- La4AgZn3 (#123): HSE03 density of states N(E) averaged over approximately EF ± 0.4 eV 0.847 states/eV per atom
- TiNi3Si8 (#166): HSE06 density of states N(E) averaged over approximately EF ± 0.4 eV 0.298 states/eV per atom
- MnIr4Ga3 (#139), Mg incorporated on the Mn sublattice, substituted fraction x = 1/4: PBEsol density of states N(E) averaged over approximately EF ± 0.4 eV 0.304 states/eV per atom, spin polarization ratio near the Fermi energy 50.66 %, net spin magnetisation per cell 13.11 μB, largest local spin magnetic moment μ_spin 3.583 μB
- SrLaRu2Ge2 (#99), Ga incorporated on the Ge sublattice (site 1 of 2), substituted fraction x = 1/8: AM05 density of states N(E) averaged over approximately EF ± 0.4 eV 0.646 states/eV per atom
- AgAl6 (#166), neutral vacancy on the Al sublattice (site 3 of 3), supercell of 28 atoms: r2SCAN+D3(BJ) density of states N(E) averaged over approximately EF ± 0.4 eV 0.335 states/eV per atom
- Ba3LaRu2O9 (P63/mmc), neutral Ru interstitial, 30-atom cell: PBEsol density of states N(E) averaged over approximately EF ± 0.4 eV 0.443 states/eV per atom, spin polarization ratio near the Fermi energy -37.29 %, net spin magnetisation per cell 5.977 μB, largest local spin magnetic moment μ_spin 0.793 μB
- YSc2O4 (Cmcm), neutral Sc-on-Y antisite, 42-atom cell: PBEsol density of states N(E) averaged over approximately EF ± 0.4 eV 0.263 states/eV per atom
- MgRuRhSi (#216), Ge incorporated on the Si sublattice, substituted fraction x = 1/8: PBEsol density of states N(E) averaged over approximately EF ± 0.4 eV 0.390 states/eV per atom
- Ag4Cu (P4/mmm): LDA density of states N(E) averaged over approximately EF ± 0.4 eV 0.278 states/eV per atom
- HfZr2Ti5N4 (Pmm2), P substituting for N (next to 1 Hf and 5 Ti), 1 in 12: r2SCAN density of states N(E) averaged over approximately EF ± 0.4 eV 0.479 states/eV per atom
- LaHf2Ir2 (#139), Pt incorporated on the Ir sublattice, 25% Pt doping: PBEsol density of states N(E) averaged over approximately EF ± 0.4 eV 0.745 states/eV per atom
- Ta2WRu9 (#123), neutral vacancy on the Ru sublattice (site 1 of 4), supercell of 48 atoms: GAM density of states N(E) averaged over approximately EF ± 0.4 eV 1.109 states/eV per atom